Simulation summary

According to r²SCAN+rVV10, a film of rhombohedral RbHoO2(0001) on cubic BaSnO3(110) has a W_sep of 0.538 J m⁻², a shortest distance across the interface of 2.81 Å and an interface dipole potential step ΔV of -3.03 eV.

At the r²SCAN+rVV10 level, P6/mmm YB2(10-11) on P-4m2 AlInAs2(112) [zincblende (110)] (remark: this method failed a lab check: work of separation) shows a W_sep of 1.67 J m⁻².

At the r²SCAN+rVV10 level, R-3m Cs2O(0001) on P2/c ScNbO4(010) shows a W_sep of 0.368 J m⁻², a shortest distance across the interface of 3.24 Å and an interface dipole potential step ΔV of -1.63 eV.

At the r²SCAN+rVV10 level, TiAl(101) on Sc2O3(110) (bixbyite structure) (remark: this method failed a lab check: a work of adhesion's change between two substrates) shows a W_sep of 1.62 J m⁻², an adhesion work (no more than twice the surface energy of the metal) of 1.62 J m⁻² and an equilibrium contact angle of 102 degrees.

According to r²SCAN+rVV10, a film of orthorhombic IrGe(101) on rock-salt LiI(111) (remark: this method failed a lab check: work of separation) has a W_sep of 0.674 J m⁻².

According to r²SCAN+rVV10, bilayer TiTaS4 (remark: this method failed a lab check: work of separation) has a work of separation W_sep of 0.339 J m⁻².

According to r²SCAN, Lu2Ni5B4 (C2/m) has a modulus of rigidity of 84 GPa and a modulus of elasticity of 217 GPa.

At the r²SCAN+rVV10 level, I41/amd Sn(100) on P-6m2 ZrTe(10-10), fit 3 shows a W_sep of 0.442 J m⁻², a shortest distance across the interface of 3.43 Å and a contact potential difference Φ(film) − Φ(substrate) of -0.532 eV.